Crystal, Symmetry, System, Method, Remark, Result
HfRh4In2Si, "P4/mmm, #123", +2% (001) biaxial strain, r²SCAN, -, a 4.363 Å; c-axis lattice parameter 6.655 Å; density 11.11 g/cm3; nearest-neighbor distance averaged over all atoms 2.706 Å; shortest center-to-vertex distance in the Hf coordination polyhedron 2.823 Å; maximum distance from Hf to its first-shell neighbors 3.085 Å
double perovskite La2FeCoO6, "R-3, #148", under uniaxial strain of -0.75% in the [0001] direction, B3PW91, -, calculated bandgap energy 3.04 eV
Ac2SiI2, "P-3m1, #164", -, rev-vdW-DF2, -, calculated minimum vertical band gap 0.315 eV
Hf2O, "P-3m1, #164", -, PET-OMAD-S (machine-learned potential), -, bulk modulus B0 166 GPa
Cs2LaRuO6, "Fm-3m, #225", -, MACE-MPA-0 (machine-learned potential), -, VRH shear modulus G 36.73 GPa; E_VRH 96.98 GPa; C11 145.7 GPa; C12 61.93 GPa; C44 33.66 GPa; Voigt-Reuss-Hill Poisson ratio ν_VRH 0.320
LaAlTiO5, C2/c, -1.5% biaxial strain in the (001) plane, HSE, -, a 6.743 Å; unit-cell parameter b 8.807 Å; c-axis lattice parameter 7.134 Å; density 4.981 g/cm3; nearest-neighbor distance averaged over all atoms 1.871 Å; shortest center-to-vertex distance in the La coordination polyhedron 2.290 Å
SrCaZr2O6, "P4/mmm, #123", -, GGA-PBEsol, doubtful, harmonic average of the effective mass of holes over crystal directions 1.244 m_0
ScGe2BiTe5, "P3m1, #156", -2% (0001) biaxial strain, evGW0@r²SCAN, -, calculated bandgap energy 0.90 eV
FeNi3, "P4/mmm, #123", lattice fixed to that of FePt3, rVV10, -, calculated bandgap energy 0.00 eV
Cd3Zn3S2Se4, "Cm, #8", -, HSE, -, ΔHf -0.80 eV per atom
NiAs-type ScTe, "P6_3/mmc, #194", under uniaxial strain of -1.6% in the [11-20] direction, PBEsol+SOC, -, average DOS within approximately ±0.2 eV of the Fermi level 0.845 states/eV per atom; average band velocity magnitude at EF 2.929 10⁵ m/s
C4H21NO6, "P2_1/m, #11", -, r²SCAN+D4, doubtful, harmonic average of the effective mass of holes over crystal directions 4.878 m_0
Sc4CSeS2, P-1, -, GGA-PBEsol, -, bulk modulus B0 113 GPa
Ti4PtGa, "I422, #97", +1.6% (110) biaxial strain, r²SCAN, -, average DOS within approximately ±0.2 eV of the Fermi level 1.223 states/eV per atom; energy relative to the unstrained structure 2.484 meV per atom; average in-plane stress (tensile positive) 1.624 GPa
LiLuPtGe, "F-43m, #216", -, GGA-PBEsol, -, C44 68.31 GPa; Voigt-Reuss-Hill Poisson ratio ν_VRH 0.317; longitudinal wave velocity of the polycrystalline aggregate 3.941 km/s; polycrystalline shear wave velocity 2.038 km/s; ΘD (elastic) 268.5 K
Cd2Zn3Te5, I-4m2, -, GGA-PBEsol, -, C13 38.54 GPa; C33 64.06 GPa; C44 25.43 GPa; Voigt-Reuss-Hill Poisson ratio ν_VRH 0.320; longitudinal wave velocity of the polycrystalline aggregate 3.523 km/s; polycrystalline shear wave velocity 1.813 km/s